Calculated properties

[scalar-relativistic PBE0] free pair of neutral palladium and rhenium atoms, lowest electronic state found, relative to the separate atoms (remark: not checked against measurements; lacks spin-orbit coupling, which matters here): energy relative to the separated atoms at R = 1.1 Å = 148.4 eV, energy relative to the separated atoms at R = 1.2 Å = 91.03 eV, energy relative to the separated atoms at R = 1.3 Å = 55.79 eV, energy relative to the separated atoms at R = 1.4 Å = 34.11 eV, energy relative to the separated atoms at R = 1.5 Å = 20.85 eV, energy relative to the separated atoms at R = 1.6 Å = 12.81 eV
[PBE0-D3(BJ) on r2SCAN+rVV10 geometries] Si32C16O48H32 model of organosilicate glass (SiCOH) in which one bridge in four is CH2, reaction Si-C + HCl → Si-Cl + H-C of one molecule with one Si-C bond, at one 1.86 Å bond picked as typical, with the attacked Si bonded to 2 O and 2 C, and the leaving C to 2 H and 2 Si at angles of 107°, 110° and 115° to the bond (remark: not checked against measurements; the glass is a bond-switching model): energy of the molecular precursor state relative to the gas-phase molecule plus the empty glass = 0.06 eV
[rev-vdW-DF2] surface-bound CN on silicon-terminated tetragonal MoSi2(112): Bader net charge Q_ads = -0.86 e, work function change upon adsorption at one adsorbate per 1.24 nm² = 0.83 eV, highest unscaled harmonic adsorbate frequency ω_max = 2160 cm-1
[RPBE on rescaled PBEsol geometries] Ru in P6_3/mmc, (10-10) slab, unreconstructed, terrace ending in a close pair of planes (remark: not checked against measurements): workfunction = 4.6 eV [experiment: Ru (hcp, P63/mmc): work function = 5.14 eV (single crystal, (10-10) face)]